First-principles data

Formula & Space group & System & Method & Result \\
\hline
CrRh2Ni9 & P4/mmm & - & HISS & density of states within about 0.4 eV of the Fermi level 0.281 states/eV per atom; spin polarisation near the Fermi level -26.03 %; largest spin moment on one atom 2.959 μB \\
cubic CaRhAs & P213 & under an applied pressure of 6 GPa & LDA & density of states within about 0.4 eV of the Fermi level 0.329 states/eV per atom \\
orthorhombic ordered Ta0.5Nb0.5NiSi & Pmn21 & under an applied pressure of 4 GPa & GGA-PBEsol & density of states within about 0.4 eV of the Fermi level 0.576 states/eV per atom \\
orthorhombic AgTiSnS4 & Imma & ε = +2% along [001], all other strain components zero & GGA-PBEsol & density of states within about 0.4 eV of the Fermi level 0.325 states/eV per atom; energy relative to the unstrained cell 2.473 meV/atom; uniaxial stress, positive in tension 2.217 GPa \\